Computed values

tetragonal Li2LaP2 in I4/mmm
functional: r²SCAN
net magnetization: 0.0 μB/atom

Tl3BiTe3 in R3c
functional: r²SCAN+rVV10
net magnetization: 0.0 μB/atom